Within DD-PBE0, fluorine substituting for oxygen in amorphous indium gallium zinc oxide (In:Ga:Zn = 1:4:1) (O site, d(Ga–O) = 1.82, 1.83 Å and d(Zn–O) = 2.02 Å in the defect-free cell) (remark: a learned potential made the glass; not checked against measurements; one site in one model; one of its charges may have a lower form; the ion has left its site, so it's more like an interstitial near a neutral vacancy; it settled at another place or with other bonds; includes a lasting rearrangement of the glass) is found to have a (+/-) transition level below the conduction band of -0.05 eV.